Simulation summary

We ran RPBE on rescaled rev-vdW-DF2 geometries on Si substituting for one Mo atom 4.0 Å beneath the stepped Mo(321) surface (remark: the same calculation in rev-vdW-DF2 missed its lab check on pure metals) and found that its formation energy of substitutional Si on the Mo site (referenced to the elemental solids) is -0.35 eV.

We ran r²SCAN on the 12 O atoms (those within 4 Å of the defect) at an O vacancy holding one H (charge +1; as H on metal; the missing O was bonded to 3 In and 1 Zn; nearest metals Zn at 1.8 Å, In at 2.2 Å, In at 2.3 Å, In at 2.5 Å and Zn at 3.0 Å) in amorphous InGaZnO4 (remark: not checked against measurements; a learned potential made the glass; without the cell's charged background, about 0.2 eV higher per unit of positive charge) and found that its average initial-state O 1s core-level binding energy shift relative to the same atoms in the defect-free structure is 0.20 eV.